Relaxed structures from a DFT study of these cases:
- an O vacancy with added H near the interface of amorphous La2O3 on amorphous SiO2
- an O vacancy near the interface of amorphous La2O3 on amorphous SiO2

They can include metastable forms and reference structures, such as a clean host or a free molecule. Learned potentials proposed many of the starting structures, and made any amorphous part.

A periodic cell (HLa36O123Si35, charge +3), relaxed in r2SCAN:
195
Lattice="11 0 0 0 11 0 0 0 26.0342" pbc="T T T"
La 4.909 10.462 0.051
La 1.342 0.904 0.332
O 4.761 5.741 0.255
O 5.812 8.121 0.294
O 0.926 8.168 0.387
O 7.446 10.847 0.63
O 2.754 3.423 0.66
O 9.999 0.451 0.821
La 8.755 2.971 0.757
La 10.283 6.403 0.829
O 0.175 3.37 0.88
O 3.001 10.53 1.056
La 2.789 6.953 1.302
O 5.951 3.111 1.476
O 8.682 4.886 2.184
La 7.303 8.956 2.363
O 0.92 6.025 2.485
O 9.507 8.144 2.5
O 5.35 10.531 2.468
La 6.242 5.223 2.591
O 1.343 1.154 2.867
O 8.548 1.997 2.9
La 2.221 3.826 3.057
O 3.906 5.558 3.136
La 10.148 0.149 3.261
La 6.363 1.52 3.306
O 2.646 8.256 3.272
La 2.995 10.547 3.402
O 6.328 7.379 3.82
La 0.278 7.613 4.06
La 9.31 3.989 4.348
O 6.744 3.881 4.388
O 8.113 10.075 4.427
O 3.432 2.614 4.65
O 0.553 9.872 4.695
O 0.779 4.07 4.932
La 4.067 7.209 4.878
O 10.198 1.727 5.024
O 9.131 6.104 5.607
O 6.219 1.218 5.66
La 1.404 1.751 5.674
La 7.687 8.037 5.754
O 3.05 10.746 5.89
O 1.695 7.401 6.029
La 5.191 3.419 6.095
La 8.519 0.793 6.316
O 3.952 5.479 6.461
O 5.49 8.129 6.686
La 1.578 5.214 6.884
La 1.425 9.512 6.989
La 4.995 10.693 7.279
O 8.739 2.938 7.478
O 1.567 2.838 7.733
O 10.556 10.958 7.708
La 8.636 5.492 7.958
O 8.426 7.888 8.034
O 6.256 4.689 8.11
O 4.878 1.948 8.162
O 7.298 10.96 8.176
La 4.874 6.528 8.469
O 10.916 5.309 8.552
O 3.208 9.597 8.586
La 7.048 2.457 9.11
O 2.844 5.508 9.121
La 10.548 2.698 9.184
La 9.176 9.862 9.246
La 3.194 2.935 9.426
H 7.513 7.403 9.486
O 8.77 4.269 10.071
O 8.973 1.247 10.207
O 6.954 7.012 10.21
La 0.989 5.958 10.435
O 0.365 8.575 10.572
O 1.102 3.616 10.72
La 2.517 9.758 10.774
O 2.609 1.151 10.886
O 4.077 7.855 11.384
O 6.558 2.724 11.451
O 8.478 9.739 11.529
O 4.032 3.883 11.579
La 6.334 8.722 11.848
La 8.167 5.163 11.999
Si 5.38 3.369 12.339
O 5.721 10.947 12.329
La 8.36 1.05 12.351
La 1.983 2.548 12.591
O 10.562 6.215 12.644
La 10.24 8.723 12.746
O 10.951 1.524 12.917
La 4.045 6.175 12.934
O 5.958 4.747 12.991
O 1.524 9.621 13.024
O 1.85 5.088 13.188
O 8.786 3.335 13.303
O 8.095 7.503 13.325
O 4.781 2.239 13.399
Si 5.053 0.63 13.622
Si 0.49 5.653 13.865
O 5.652 7.634 13.919
O 3.581 0.028 13.988
O 9.678 10.655 14.081
Si 2.194 10.229 14.347
Si 10.709 0.851 14.383
Si 7.119 7.68 14.625
O 10.681 4.549 14.735
O 6.165 0.505 14.807
Si 9.425 3.489 14.778
O 0.915 6.934 14.854
O 1.172 0.351 14.985
O 10.013 2.051 15.285
O 2.549 8.972 15.322
O 7.329 9.165 15.263
O 3.448 6.399 15.424
O 8.229 4.062 15.727
Si 2.182 7.458 15.744
O 7.442 6.589 15.771
Si 6.723 10.492 15.957
O 5.594 4.822 16.144
Si 7.203 5.122 16.406
Si 4.184 5.455 16.61
O 7.858 0.248 16.816
O 3.067 4.338 16.947
O 5.457 10.119 16.888
O 2.036 7.44 17.349
O 0.939 2.922 17.729
O 4.415 6.46 17.851
O 7.52 5.101 17.998
Si 8.308 1.086 18.118
O 9.91 1.309 18.134
O 7.553 2.518 18.2
Si 2.362 3.538 18.173
Si 3.276 7.481 18.425
Si 5.196 9.867 18.461
O 3.4 2.369 18.568
O 3.891 8.941 18.597
Si 10.742 2.548 18.765
O 9.717 3.802 18.941
Si 8.094 3.881 18.905
O 6.537 9.164 19.078
O 4.879 0.265 19.216
O 1.986 4.511 19.42
O 7.92 0.332 19.485
Si 3.778 1.317 19.734
O 2.779 6.958 19.842
Si 7.605 9.878 20.074
O 2.455 0.521 20.22
O 0.384 2.159 20.209
O 9.028 9.133 20.323
O 7.546 4.003 20.422
Si 2.524 5.533 20.547
Si 1.114 0.964 21.029
O 4.397 2.202 20.955
O 3.92 4.885 21.059
O 0.059 10.756 21.129
O 0.358 8.167 21.259
Si 10.278 9.367 21.352
O 6.778 10.068 21.451
Si 4.401 3.558 21.823
O 1.527 5.887 21.787
Si 7.432 3.776 22.004
Si 1.362 7.436 22.299
O 2.899 8.033 22.331
O 1.64 1.477 22.478
O 8.008 2.324 22.486
O 5.861 3.812 22.456
O 8.146 4.981 22.802
O 9.61 9.392 22.823
Si 6.327 10.011 22.961
O 3.441 3.371 23.128
O 4.789 9.601 23.27
Si 3.881 8.279 23.565
O 6.418 0.477 23.659
Si 2.438 2.189 23.679
O 0.837 7.722 23.805
O 7.218 8.935 23.774
Si 7.595 1.603 23.883
O 4.87 7.066 23.967
Si 8.807 8.661 23.987
O 9.07 7.082 24.099
Si 8.36 5.622 24.262
O 8.85 0.82 24.571
O 1.3 2.956 24.59
O 3.368 1.36 24.721
O 0.967 10.293 24.759
O 7.048 2.669 24.94
O 3.039 8.6 24.937
O 6.941 5.914 25.038
Si 1.331 8.778 24.988
O 9.261 4.795 25.273
Si 5.625 6.802 25.403
O 9.19 9.283 25.438
La 4.89 3.469 25.518
O 1.38 5.507 25.775
Si 1.362 3.93 25.946
Si 8.869 10.826 25.892

A periodic cell (HLa36O123Si35, charge +2, net moment 1 μB), relaxed in r2SCAN:
195
Lattice="11 0 0 0 11 0 0 0 26.0342" pbc="T T T"
La 4.895 10.505 0.017
O 4.748 5.799 0.279
O 5.813 8.17 0.257
La 1.351 0.896 0.365
O 0.926 8.188 0.365
O 7.44 10.921 0.608
O 2.767 3.385 0.721
O 9.995 0.499 0.801
La 8.745 3.017 0.754
O 0.18 3.392 0.908
La 10.313 6.437 0.867
O 2.987 10.463 1.034
La 2.79 7.052 1.379
O 6.028 3.18 1.506
O 8.704 4.949 2.213
La 7.307 8.973 2.309
O 5.342 10.613 2.401
O 0.913 6.072 2.54
O 9.512 8.193 2.505
La 6.261 5.27 2.683
O 1.37 1.089 2.884
O 8.623 2.095 2.89
La 2.244 3.897 3.11
O 3.92 5.597 3.157
La 10.143 0.124 3.255
La 6.467 1.474 3.342
O 2.663 8.315 3.333
La 3.089 10.569 3.386
O 6.338 7.492 3.859
La 0.146 7.55 4.209
O 7.986 10.302 4.19
La 9.354 3.99 4.307
O 6.825 3.926 4.448
O 3.41 2.671 4.708
O 0.308 9.809 4.846
O 0.753 4.103 4.949
O 10.223 1.745 4.981
La 4.045 7.249 4.977
O 6.226 1.269 5.672
La 1.403 1.748 5.692
O 9.24 6.431 5.662
La 7.599 8.308 5.798
O 3.063 10.706 5.852
La 5.209 3.437 6.127
O 1.712 7.405 6.094
La 8.539 0.94 6.33
O 3.985 5.477 6.451
O 5.461 8.198 6.705
La 1.655 5.187 6.945
La 1.401 9.55 6.997
La 5.006 10.611 7.324
O 7.629 10.182 7.416
O 8.777 3.062 7.476
O 1.572 2.803 7.744
O 10.645 0.216 7.792
La 8.752 5.502 7.893
O 6.339 4.771 8.111
O 5.011 1.94 8.204
O 8.075 7.72 8.483
O 3.107 9.769 8.542
O 10.971 5.319 8.593
H 7.279 8.281 8.591
La 4.898 6.481 8.704
O 2.945 5.252 9.069
La 10.569 2.704 9.184
La 7.034 2.76 9.214
La 9.315 9.949 9.244
La 3.199 2.786 9.461
O 8.808 1.228 10.059
O 8.657 4.337 10.085
O 0.203 8.82 10.428
La 1.21 5.928 10.536
O 1.122 3.561 10.725
La 2.422 9.719 10.739
O 2.584 1.115 10.973
O 6.073 6.496 11.026
O 3.137 7.424 11.133
O 6.525 2.65 11.534
O 8.499 9.745 11.471
O 4.046 3.795 11.6
La 6.442 8.698 11.67
La 7.96 5.204 12.055
La 8.304 1.035 12.318
Si 5.333 3.257 12.444
O 5.724 10.846 12.357
La 1.955 2.529 12.635
O 10.611 6.255 12.611
La 4.177 6.146 12.74
La 10.233 8.71 12.712
O 10.893 1.453 12.85
O 1.479 9.566 13.021
O 1.88 5.062 13.12
O 5.915 4.534 13.235
O 8.746 3.285 13.259
O 8.1 7.531 13.299
O 4.67 2.097 13.413
Si 5.027 0.511 13.636
Si 0.524 5.627 13.806
O 5.628 7.745 13.83
O 3.586 10.875 14.024
O 9.63 10.615 14.073
Si 10.674 0.807 14.333
Si 2.158 10.16 14.342
O 10.709 4.479 14.619
Si 7.075 7.721 14.566
Si 9.426 3.458 14.706
O 6.169 0.481 14.806
O 1.15 0.329 14.931
O 0.93 6.839 14.872
O 10.008 2.022 15.238
O 2.481 8.922 15.343
O 7.34 9.145 15.312
O 3.501 6.365 15.389
O 8.274 4.075 15.686
O 7.364 6.566 15.668
Si 2.207 7.379 15.722
Si 6.737 10.49 15.963
O 5.619 4.743 16.181
Si 7.217 5.112 16.354
Si 4.212 5.42 16.579
O 7.869 0.27 16.809
O 3.081 4.314 16.929
O 5.469 10.145 16.904
O 2.068 7.36 17.335
O 0.974 2.88 17.727
O 4.449 6.418 17.834
O 7.586 5.135 17.945
Si 8.315 1.111 18.107
O 9.921 1.314 18.146
O 7.581 2.554 18.191
Si 2.384 3.53 18.164
Si 3.308 7.438 18.399
Si 5.2 9.857 18.463
O 3.43 2.381 18.599
O 3.911 8.907 18.569
Si 10.766 2.551 18.762
O 9.762 3.823 18.91
Si 8.139 3.924 18.871
O 6.549 9.164 19.082
O 4.865 0.238 19.243
O 1.977 4.518 19.393
O 7.904 0.359 19.47
Si 3.788 1.315 19.758
O 2.816 6.945 19.832
Si 7.613 9.903 20.062
O 2.452 0.538 20.241
O 0.388 2.181 20.222
O 9.044 9.175 20.312
O 7.611 4.065 20.399
Si 2.514 5.528 20.529
O 4.415 2.184 20.987
Si 1.121 0.996 21.055
O 3.885 4.855 21.064
O 0.366 8.199 21.246
O 0.064 10.791 21.165
Si 10.285 9.397 21.356
O 6.793 10.094 21.441
Si 4.416 3.555 21.836
O 1.51 5.904 21.759
Si 7.46 3.825 21.978
Si 1.365 7.452 22.28
O 2.904 8.038 22.307
O 5.887 3.867 22.402
O 1.658 1.522 22.496
O 8.013 2.364 22.465
O 8.166 5.015 22.807
O 9.608 9.404 22.821
Si 6.324 10.044 22.944
O 3.499 3.363 23.171
O 4.787 9.62 23.233
Si 3.884 8.296 23.543
O 6.409 0.516 23.628
Si 2.466 2.201 23.715
O 0.842 7.735 23.787
O 7.211 8.976 23.769
Si 7.585 1.645 23.86
O 4.871 7.084 23.954
Si 8.796 8.697 23.992
O 9.052 7.12 24.115
Si 8.353 5.655 24.274
O 8.842 0.861 24.542
O 1.339 2.981 24.626
O 3.377 1.346 24.75
O 0.964 10.312 24.746
O 7.032 2.708 24.918
O 3.041 8.626 24.906
O 6.921 5.927 25.034
Si 1.336 8.797 24.969
O 9.262 4.841 25.288
Si 5.612 6.832 25.401
O 9.174 9.332 25.437
La 4.907 3.521 25.601
O 1.437 5.514 25.844
Si 8.862 10.882 25.875
Si 1.392 3.936 26

A periodic cell (HLa36O123Si35, charge +2, net moment 1 μB), relaxed in r2SCAN:
195
Lattice="11 0 0 0 11 0 0 0 26.0342" pbc="T T T"
La 4.914 10.475 0.095
O 4.784 5.75 0.245
La 1.357 0.961 0.317
O 5.795 8.145 0.284
O 0.94 8.21 0.406
O 7.453 10.887 0.638
La 8.758 3.051 0.721
O 2.755 3.46 0.653
O 10.009 0.52 0.767
O 0.176 3.462 0.868
La 10.302 6.441 0.874
O 2.983 10.576 1.058
La 2.821 6.979 1.314
O 5.994 3.102 1.453
O 8.667 4.972 2.168
La 7.314 8.95 2.393
O 5.331 10.547 2.441
O 0.937 6.08 2.502
O 9.552 8.22 2.547
La 6.236 5.198 2.632
O 1.372 1.287 2.812
O 8.652 2.125 2.83
La 2.199 3.836 3.06
O 3.903 5.578 3.124
La 10.155 0.235 3.203
La 6.503 1.431 3.32
O 2.689 8.318 3.263
La 2.993 10.64 3.417
O 6.35 7.374 3.846
La 0.37 7.768 4.039
O 8.016 10.424 4.096
La 9.314 3.995 4.34
O 6.741 3.807 4.383
O 0.682 10.042 4.616
O 3.399 2.618 4.664
O 0.754 4.08 4.936
La 4.09 7.237 4.887
O 10.157 1.736 5.044
O 6.235 1.175 5.686
La 1.384 1.76 5.686
O 8.95 5.994 5.707
La 7.711 7.939 5.885
O 3.067 10.769 5.917
O 1.738 7.442 6.004
La 5.185 3.354 6.091
La 8.527 0.688 6.301
O 3.986 5.471 6.453
O 5.461 8.139 6.7
La 1.597 5.238 6.868
La 1.396 9.558 6.995
La 4.979 10.636 7.294
O 8.737 2.811 7.546
O 1.621 2.872 7.704
O 10.715 0.172 7.902
La 8.616 5.338 8.024
O 4.868 1.874 8.175
O 6.212 4.571 8.152
O 8.148 7.67 8.208
O 7.291 10.908 8.209
O 10.931 5.324 8.506
La 4.908 6.47 8.458
O 3.167 9.562 8.577
La 7.036 2.333 9.12
La 10.586 2.495 9.136
O 2.853 5.494 9.124
La 9.183 9.798 9.2
La 3.218 2.938 9.408
H 7.423 7.187 9.614
O 8.839 4.183 10.13
O 8.966 1.151 10.223
La 0.947 5.876 10.409
O 6.888 6.806 10.382
O 0.318 8.558 10.543
O 1.12 3.553 10.689
La 2.483 9.73 10.747
O 2.625 1.117 10.872
O 4.055 7.867 11.401
O 6.555 2.7 11.467
O 8.469 9.662 11.472
O 4.034 3.865 11.584
La 6.331 8.676 11.833
La 8.15 5.104 11.997
La 8.349 1 12.344
O 5.761 10.925 12.344
Si 5.373 3.34 12.353
La 1.986 2.51 12.56
O 10.557 6.181 12.642
La 10.227 8.681 12.705
O 10.952 1.488 12.912
La 4.041 6.149 12.897
O 5.939 4.704 13.037
O 1.504 9.582 13.008
O 1.847 5.051 13.184
O 8.757 3.258 13.326
O 8.098 7.499 13.336
O 4.756 2.2 13.393
Si 5.049 0.597 13.616
Si 0.485 5.614 13.856
O 5.647 7.609 13.918
O 3.578 10.977 13.959
O 9.67 10.62 14.069
Si 2.187 10.188 14.322
Si 10.708 0.812 14.373
Si 7.113 7.665 14.623
O 10.669 4.509 14.72
O 6.136 0.489 14.827
Si 9.421 3.44 14.78
O 0.912 6.887 14.857
O 1.169 0.304 14.976
O 10.028 2.01 15.294
O 2.552 8.934 15.296
O 7.31 9.146 15.282
O 3.454 6.372 15.413
O 8.237 4.033 15.741
Si 2.183 7.424 15.726
O 7.443 6.568 15.764
Si 6.713 10.48 15.965
O 5.599 4.8 16.16
Si 7.21 5.104 16.399
Si 4.192 5.448 16.608
O 7.856 0.249 16.807
O 5.459 10.115 16.915
O 3.071 4.34 16.963
O 2.039 7.429 17.333
O 0.942 2.923 17.727
O 4.419 6.466 17.841
O 7.529 5.104 17.992
Si 8.307 1.087 18.108
O 9.909 1.311 18.131
O 7.554 2.52 18.202
Si 2.362 3.539 18.182
Si 3.272 7.48 18.413
Si 5.19 9.864 18.483
O 3.398 2.368 18.573
O 3.882 8.941 18.604
Si 10.742 2.55 18.758
O 9.721 3.806 18.931
Si 8.098 3.886 18.899
O 6.526 9.157 19.111
O 4.877 0.264 19.236
O 1.979 4.506 19.434
O 7.917 0.329 19.47
Si 3.784 1.329 19.747
O 2.758 6.963 19.826
Si 7.603 9.888 20.087
O 2.462 0.538 20.242
O 0.382 2.168 20.203
O 9.027 9.144 20.333
O 7.553 4.027 20.413
Si 2.516 5.545 20.548
Si 1.114 0.985 21.037
O 4.41 2.228 20.952
O 3.927 4.913 21.04
O 0.068 10.769 21.119
O 0.347 8.18 21.28
Si 10.278 9.389 21.363
O 6.789 10.111 21.462
Si 4.409 3.591 21.815
O 1.525 5.903 21.792
Si 7.44 3.802 21.997
Si 1.358 7.451 22.317
O 2.895 8.044 22.333
O 5.869 3.851 22.439
O 1.625 1.52 22.481
O 8.006 2.34 22.454
O 8.164 5 22.792
O 9.605 9.459 22.827
Si 6.31 10.061 22.966
O 3.437 3.414 23.106
O 4.776 9.626 23.242
O 6.376 0.536 23.644
Si 3.881 8.304 23.566
Si 2.433 2.244 23.673
O 0.839 7.746 23.821
O 7.211 9.008 23.793
Si 7.584 1.633 23.859
O 4.873 7.092 23.96
O 9.061 7.14 24.022
Si 8.8 8.717 23.985
Si 8.377 5.678 24.239
O 8.821 0.818 24.532
O 1.301 3.025 24.576
O 3.358 1.411 24.709
O 0.976 10.321 24.752
O 7.071 2.729 24.898
O 3.045 8.626 24.938
O 6.962 5.967 25.015
Si 1.337 8.809 25.002
O 9.299 4.88 25.251
Si 5.632 6.823 25.397
O 9.19 9.312 25.445
La 4.903 3.469 25.547
O 1.415 5.57 25.773
Si 1.375 3.994 25.939
Si 8.862 10.864 25.883

A periodic cell (HLa36O123Si35, charge +3), relaxed in r2SCAN:
195
Lattice="11 0 0 0 11 0 0 0 26.0342" pbc="T T T"
La 4.869 10.498 0.007
La 1.335 0.9 0.344
O 4.756 5.766 0.254
O 5.808 8.15 0.251
O 0.927 8.157 0.38
O 7.431 10.896 0.583
La 8.745 2.973 0.744
O 2.764 3.399 0.679
O 9.986 0.45 0.812
O 0.173 3.383 0.882
La 10.307 6.377 0.858
O 2.989 10.507 1.063
La 2.807 6.986 1.329
O 5.975 3.121 1.475
O 8.699 4.896 2.19
La 7.306 8.991 2.231
O 5.368 10.555 2.437
O 0.948 6.04 2.509
La 6.253 5.213 2.595
O 9.486 8.154 2.572
O 1.356 1.156 2.869
O 8.58 2.025 2.886
La 2.268 3.833 3.087
O 3.936 5.579 3.166
La 10.158 0.147 3.264
La 6.412 1.492 3.338
O 2.682 8.267 3.312
La 3.02 10.57 3.417
O 6.352 7.419 3.767
La 0.34 7.634 4.097
La 9.344 3.979 4.332
O 8.086 10.155 4.346
O 6.787 3.906 4.408
O 3.462 2.589 4.66
O 0.577 9.892 4.713
O 0.809 4.052 4.947
La 4.111 7.225 4.941
O 10.195 1.737 5.022
La 7.746 8.041 5.521
O 9.211 6.177 5.619
O 6.281 1.232 5.691
La 1.394 1.755 5.698
O 3.128 10.719 5.908
La 5.216 3.429 6.111
O 1.759 7.424 6.066
La 8.566 0.807 6.368
O 3.99 5.484 6.442
O 5.687 8.152 6.733
La 1.605 5.224 6.93
La 1.524 9.533 7.042
La 5.061 10.7 7.326
O 8.782 3.004 7.474
O 1.544 2.853 7.74
O 10.631 10.956 7.654
La 8.668 5.469 7.935
O 6.318 4.711 8.122
O 8.311 8.009 8.105
H 7.396 8.335 8.14
O 4.931 1.969 8.171
O 7.367 0.018 8.269
O 10.926 5.402 8.603
La 4.897 6.443 8.629
O 3.289 9.659 8.662
O 2.914 5.357 9.042
La 7.092 2.471 9.145
La 10.604 2.883 9.263
La 3.193 2.873 9.44
La 9.385 10.039 9.386
O 8.648 4.315 10.07
O 9.155 1.302 10.252
La 1.223 6.085 10.559
O 0.245 8.828 10.615
O 1.143 3.722 10.779
O 2.469 1.203 10.901
O 6.223 6.734 10.89
La 2.531 9.807 10.909
O 3.181 7.432 11.275
O 6.542 2.421 11.485
O 4.122 3.795 11.538
O 8.457 9.832 11.587
La 6.422 8.766 11.832
La 8.042 5.281 12.014
Si 5.402 3.179 12.348
O 4.83 10.511 12.272
La 8.54 1.177 12.422
La 1.992 2.607 12.642
O 10.624 6.272 12.639
La 4.199 6.108 12.801
La 10.266 8.768 12.827
O 0.033 1.495 13.098
O 6.027 4.478 13.08
O 1.917 5.108 13.175
O 1.489 9.729 13.162
O 4.683 2.052 13.32
O 8.858 3.422 13.274
O 8.132 7.555 13.341
Si 4.78 0.432 13.591
Si 0.547 5.668 13.842
O 5.678 7.699 13.891
O 9.587 10.7 14.141
O 3.392 0.193 14.395
O 6.156 0.22 14.477
Si 10.663 0.831 14.548
Si 7.128 7.701 14.63
Si 2.085 10.236 14.564
O 10.76 4.542 14.713
Si 9.461 3.542 14.768
O 0.936 6.921 14.863
O 0.974 0.199 15.296
O 9.947 2.09 15.336
O 3.496 6.367 15.389
O 2.548 8.93 15.41
O 7.398 9.114 15.381
O 8.264 4.097 15.716
O 7.41 6.564 15.729
Si 2.218 7.393 15.747
Si 6.712 10.491 15.852
O 5.61 4.76 16.14
Si 7.203 5.114 16.394
O 7.779 0.409 16.648
Si 4.202 5.415 16.58
O 5.447 10.21 16.817
O 3.07 4.308 16.914
O 2.057 7.314 17.353
O 0.93 2.918 17.709
O 4.452 6.404 17.834
Si 8.261 1.131 18.016
O 7.533 5.135 17.985
O 9.87 1.329 18.079
O 7.524 2.563 18.182
Si 2.349 3.546 18.153
Si 3.314 7.433 18.397
Si 5.178 9.877 18.379
O 3.896 8.918 18.473
O 3.38 2.385 18.591
Si 10.723 2.545 18.732
O 9.713 3.809 18.924
Si 8.092 3.912 18.891
O 6.507 9.155 19.012
O 4.84 0.246 19.177
O 7.869 0.31 19.343
O 1.969 4.551 19.375
Si 3.764 1.306 19.727
O 2.86 6.963 19.849
Si 7.575 9.884 20.001
O 2.44 0.516 20.222
O 0.363 2.148 20.176
O 9.004 9.161 20.293
O 7.553 4.038 20.411
Si 2.528 5.537 20.524
Si 1.096 0.97 21.016
O 4.408 2.162 20.96
O 3.892 4.837 21.048
O 0.04 10.764 21.121
O 0.334 8.174 21.239
Si 10.255 9.377 21.327
O 6.759 10.1 21.386
Si 4.401 3.528 21.816
O 1.525 5.906 21.756
Si 7.432 3.794 21.988
Si 1.348 7.45 22.276
O 2.879 8.061 22.31
O 5.861 3.818 22.434
O 1.619 1.494 22.468
O 8.011 2.34 22.46
O 8.146 4.988 22.803
O 9.6 9.397 22.805
Si 6.322 10.02 22.903
O 3.462 3.338 23.138
O 4.784 9.613 23.231
Si 3.868 8.299 23.539
O 6.431 0.476 23.619
Si 2.433 2.174 23.679
O 7.204 8.928 23.706
O 0.832 7.726 23.79
Si 7.593 1.615 23.853
O 4.846 7.077 23.949
Si 8.788 8.667 23.961
O 9.061 7.093 24.096
Si 8.352 5.635 24.261
O 8.861 0.851 24.544
O 1.315 2.955 24.603
O 3.352 1.325 24.719
O 0.936 10.291 24.772
O 7.033 2.67 24.916
O 3.032 8.63 24.914
O 6.922 5.922 25.019
Si 1.32 8.777 24.979
O 9.248 4.815 25.284
Si 5.609 6.817 25.38
O 9.143 9.299 25.419
La 4.894 3.488 25.524
O 1.41 5.503 25.801
Si 8.863 10.854 25.858
Si 1.379 3.925 25.964

A periodic cell (HLa36O123Si35, charge +1), relaxed in r2SCAN:
195
Lattice="11 0 0 0 11 0 0 0 26.0342" pbc="T T T"
O 5.795 8.182 0.225
O 4.729 5.813 0.258
O 0.926 8.198 0.328
La 1.365 0.862 0.394
O 7.447 10.909 0.542
O 2.787 3.33 0.733
O 10.001 0.485 0.797
La 8.755 3.014 0.783
O 0.203 3.383 0.926
La 10.339 6.436 0.877
O 3.01 10.414 1.015
La 2.81 7.157 1.39
O 6.087 3.225 1.498
O 8.746 4.944 2.229
La 7.301 8.989 2.286
O 5.375 10.668 2.33
O 0.953 6.127 2.529
O 9.491 8.162 2.473
La 6.303 5.307 2.715
O 1.36 0.952 2.886
O 8.645 2.082 2.904
La 2.291 4 3.098
O 3.939 5.665 3.125
La 10.135 0.085 3.277
O 2.691 8.4 3.345
La 6.488 1.489 3.377
La 3.198 10.621 3.376
O 6.34 7.513 3.84
O 7.916 10.352 4.098
La 9.377 3.988 4.337
La 0.042 7.467 4.272
O 6.842 3.951 4.451
O 3.471 2.674 4.611
O 0.797 4.172 4.924
O 10.302 1.756 4.961
La 4.023 7.287 4.992
O 10.873 9.653 5.029
O 9.231 6.318 5.61
O 6.266 1.309 5.682
La 1.483 1.81 5.66
La 7.603 8.343 5.803
O 2.907 10.746 5.818
La 5.236 3.451 6.143
O 1.689 7.428 6.077
La 8.608 0.936 6.312
O 3.98 5.485 6.425
O 5.447 8.272 6.652
La 1.661 5.226 6.971
La 1.282 9.576 6.998
O 7.659 10.182 7.325
La 4.997 10.57 7.39
O 8.786 3.043 7.472
O 1.598 2.83 7.726
O 10.586 0.295 7.866
La 8.742 5.487 7.902
O 6.335 4.756 8.111
O 4.986 1.957 8.18
O 8.039 7.709 8.406
O 3.025 9.771 8.504
O 10.964 5.335 8.591
La 4.923 6.5 8.747
H 7.223 8.221 8.718
O 2.943 5.276 9.079
La 10.573 2.642 9.16
La 7.029 2.725 9.214
La 9.195 9.911 9.232
La 3.202 2.805 9.458
O 8.794 1.231 10.082
O 8.633 4.332 10.079
La 1.177 5.933 10.536
O 0.165 8.78 10.451
O 1.112 3.554 10.716
La 2.404 9.712 10.702
O 2.581 1.116 10.959
O 6.049 6.491 11.034
O 3.093 7.418 11.146
O 6.517 2.671 11.54
O 8.489 9.742 11.503
O 4.039 3.801 11.608
La 6.419 8.745 11.678
La 7.937 5.205 12.043
La 8.293 1.034 12.317
O 5.798 10.888 12.441
Si 5.326 3.269 12.454
La 1.947 2.525 12.616
O 10.604 6.244 12.622
La 4.165 6.153 12.725
La 10.231 8.707 12.702
O 10.886 1.463 12.864
O 1.481 9.588 13.013
O 1.873 5.05 13.137
O 8.74 3.296 13.268
O 5.905 4.543 13.252
O 8.094 7.508 13.312
O 4.66 2.117 13.433
Si 5.034 0.542 13.683
Si 0.519 5.621 13.815
O 5.606 7.723 13.851
O 3.593 10.882 14.033
O 9.635 10.613 14.091
Si 10.671 0.81 14.342
Si 2.158 10.171 14.335
O 10.705 4.483 14.644
Si 7.062 7.717 14.562
Si 9.421 3.462 14.711
O 1.153 0.338 14.938
O 6.13 0.532 14.895
O 0.927 6.839 14.88
O 9.999 2.026 15.251
O 2.478 8.927 15.336
O 7.317 9.159 15.288
O 3.493 6.364 15.397
O 8.271 4.084 15.698
O 7.355 6.587 15.698
Si 2.204 7.386 15.718
Si 6.724 10.484 15.979
O 5.62 4.744 16.193
Si 7.217 5.123 16.36
Si 4.212 5.423 16.578
O 7.868 0.239 16.837
O 3.085 4.313 16.94
O 5.465 10.107 16.924
O 2.069 7.377 17.335
O 0.985 2.859 17.729
O 4.447 6.421 17.835
O 7.588 5.134 17.954
Si 8.32 1.102 18.114
O 9.926 1.301 18.151
O 7.589 2.547 18.193
Si 2.394 3.514 18.164
Si 3.304 7.434 18.402
Si 5.204 9.838 18.484
O 3.445 2.366 18.594
O 3.913 8.896 18.614
Si 10.773 2.539 18.761
O 9.771 3.815 18.903
Si 8.147 3.919 18.87
O 6.561 9.152 19.093
O 4.878 0.227 19.259
O 1.98 4.486 19.403
O 7.909 0.361 19.484
Si 3.799 1.307 19.761
O 2.801 6.92 19.824
Si 7.632 9.896 20.059
O 2.459 0.535 20.241
O 0.389 2.172 20.225
O 9.069 9.17 20.281
O 7.626 4.061 20.399
Si 2.514 5.507 20.531
O 4.422 2.179 20.988
Si 1.129 0.993 21.06
O 3.888 4.846 21.069
O 0.381 8.19 21.215
O 0.078 10.782 21.165
Si 10.3 9.385 21.337
O 6.828 10.079 21.443
Si 4.421 3.547 21.844
O 1.508 5.889 21.756
Si 7.469 3.818 21.979
Si 1.374 7.445 22.259
O 2.914 8.028 22.278
O 5.895 3.864 22.395
O 1.669 1.522 22.496
O 8.02 2.356 22.456
O 8.173 5.004 22.813
O 9.609 9.377 22.793
Si 6.342 10.035 22.94
O 3.508 3.352 23.177
O 4.8 9.612 23.198
Si 3.894 8.292 23.516
O 6.425 0.507 23.618
Si 2.477 2.187 23.727
O 0.844 7.74 23.758
O 7.222 8.965 23.769
Si 7.602 1.637 23.857
O 4.88 7.081 23.923
Si 8.809 8.683 23.981
O 9.058 7.106 24.105
Si 8.354 5.646 24.283
O 8.873 0.854 24.512
O 1.353 2.963 24.639
O 3.393 1.321 24.744
O 0.976 10.323 24.714
O 7.045 2.696 24.913
O 3.043 8.628 24.868
Si 1.341 8.807 24.936
O 6.917 5.928 25.028
O 9.261 4.837 25.299
Si 5.602 6.835 25.384
O 9.209 9.328 25.41
La 4.931 3.535 25.635
Si 8.884 10.877 25.849
O 1.485 5.492 25.865
Si 1.419 3.915 26.018
La 4.916 10.525 26.016
